* Mn3Al3SiGe2 (space group Amm2): HSE06 heat of formation 0.25 eV/atom
* CdIn2HfO6 (space group P-6m2): PBEsol heat of formation -1.87 eV/atom
* Ti3Ge (space group Pm-3n): PBEsol heat of formation -0.48 eV/atom
* CaCrMoO6 (space group Cm): r2SCAN heat of formation -2.36 eV/atom
* In2Bi2Se5 (space group P-3m1): r2SCAN+rVV10 heat of formation -0.48 eV/atom
* CaPtP (space group Pmc2_1): PET-OMat-S (machine-learned potential) heat of formation -1.12 eV/atom
* Y2InC (space group P6_3/mmc): PBEsol heat of formation -0.44 eV/atom
* RbReO3Cl (space group P21/m): LDA (remark: doubtful: it includes the strain energy of another functional's geometry) heat of formation -1.66 eV/atom
* InAl4AsPSb3 (space group P1), ordered P1 structure with 60% unlike-atom pairs: r2SCAN heat of formation -0.36 eV/atom
* PdPtB (space group Fdd2): vdW-DF-cx (remark: doubtful: it includes the strain energy of another functional's geometry) heat of formation -0.28 eV/atom
* Hf4Te3SeH4I4 (space group R3m): rVV10 heat of formation -0.88 eV/atom
* Cu2Ga2Sn (space group P-3m1): LDA heat of formation 0.03 eV/atom
* Sc4IrAu2Zn (space group R-3m): PET-OMAD-S (machine-learned potential) heat of formation -0.77 eV/atom
* Cs2BaPb2Te4 (space group C2/m): PBEsol heat of formation -0.90 eV/atom
* Ag8Cu (space group C2/m): r2SCAN (remark: doubtful: it includes the strain energy of another functional's geometry) heat of formation 0.04 eV/atom
* Hf6C (space group P-31m): SOGGA heat of formation -0.26 eV/atom
* Nb6AgPd3 (space group Amm2): HSE06 heat of formation -0.23 eV/atom
* FePt2Ga (space group I4/mmm): OFR2 (remark: doubtful: it includes the strain energy of another functional's geometry) heat of formation -0.40 eV/atom
* BaCa2Zn2CdSn (space group R3m): SG4 heat of formation -0.31 eV/atom
* BaGa2HfO6 (space group R-3): r2SCAN heat of formation -2.81 eV/atom
* ZrMoSi2C4 (space group P3m1): r2SCAN (remark: doubtful: it includes the strain energy of another functional's geometry) heat of formation 0.00 eV/atom
* ZrRuIr2 (space group P4/mmm): LDA (remark: doubtful: it includes the strain energy of another functional's geometry) heat of formation -0.53 eV/atom
* trirutile-type MgBi2O6: rSCAN (remark: doubtful: it includes the strain energy of another functional's geometry) heat of formation -1.44 eV/atom
* Cd2TeSO8 (space group P-4m2): HSE06 heat of formation -1.13 eV/atom